Within PBEsol + dilute-defect thermodynamics, Al5W (P6322) (0.2 at.% excess Al) (remark: the same calculation in r2SCAN missed its lab check on diffusion in compounds; a lower path may exist) is found to have an Ea = E_f + Em for diffusion along [001] mediated by W antisite-vacancy pairs at 300 °C, effective value of 6.68 eV.